First-principles data

We ran vdW-DF-C09 on Ir3Pt5 [P4/mmm, #123] (remark: doubtful) and found that its density of states within about 0.2 eV of the Fermi level is 1.616 states/eV per atom.
When Cd2Be3Te5 [I-4m2, #119] is calculated with MS0, the calculated band gap is 2.00 eV.
When PtPd3 [Cmmm, #65] is calculated with DFT-r2SCAN, the density of states within about 0.2 eV of the Fermi level is 1.902 states/eV per atom, the mean Fermi velocity is 2.717 10⁵ m/s, the shear modulus (Hill average) is 51.39 GPa, the Young's modulus (Hill average) is 142.4 GPa, the Poisson's ratio (Hill average) is 0.386 and the longitudinal speed of sound in a polycrystal is 4.402 km/s.
We ran DFT-PBEsol on B2PSb [Pmc21] (remark: doubtful: the gap is so narrow that the bands may be inverted) and found that its hole mass (harmonic mean over directions) is 0.333 m_e.
We ran DD-RSH-CAM on LiTiRhPb [F-43m, #216] and found that its calculated smallest direct gap is 1.864 eV.
We ran N12 on ordered MgS0.25Se0.5Te0.25 [Ama2, #40] and found that its energy of formation is -0.96 eV per atom.
When bismuth(III) telluride (Bi2Te3) [P-3m1, #164] ((0001) biaxial strain, ε = -2%) is calculated with GLLB-SC, the hole mass (harmonic mean over directions) is 0.532 m_e. In the lab, unstrained Bi2Te3 (R-3m) shows a hole mass of 0.2 m_e (300 K).
When Fe3Co3Ni [I4mm, #107] ((110) biaxial strain, ε = +2.4%) is calculated with DFT-r2SCAN, the volume is 11.3 Å³ per atom.